First-principles data

formula	space group	case	method	m_Li, lowest-energy state [μB]	ΔV_rel (ground state) [Å3]	shortest Li–N interatomic distance in the most stable configuration [Å]
tantalum(III) nitride	P-6m2	interstitial lithium (Li_i) diffusion	r²SCAN	0	5.7	1.74